First-principles data

monoclinic ordered W0.25Mo0.75STe in Pm by rev-vdW-DF2 => calculated minimum vertical band gap 1.031 eV
tetragonal VTaO5 in I4mm by DFT (PBE) (remark: doubtful: the gap is so narrow that the bands may be crossed or inverted) => calculated minimum vertical band gap 0.096 eV
orthorhombic KGe3P3 in Pmc21, -1.2% (001) biaxial strain by HSE03 => calculated minimum vertical band gap 1.962 eV
antifluorite K2Te, under 3 GPa by HSE06 hybrid DFT => calculated minimum vertical band gap 3.347 eV
rhombohedral LaKTe2 in R-3m by WC => calculated minimum vertical band gap 2.017 eV
monoclinic ordered SbAsSe1.5Te1.5 in Pm, uniaxial strain ∥ [100]: -2.4% by DFT-LDA (remark: doubtful: the gap is so narrow that the bands may be crossed or inverted) => calculated minimum vertical band gap 0.267 eV
tetragonal GeS2 in I-42d by B3PW91 => calculated minimum vertical band gap 3.885 eV
wurtzite CuCl, uniaxial strain ∥ [1-100]: -1% by GFN1-xTB (tight binding) => calculated minimum vertical band gap 1.783 eV; vs expt.: unstrained CuCl (zincblende, F-43m): band gap = 3.4 eV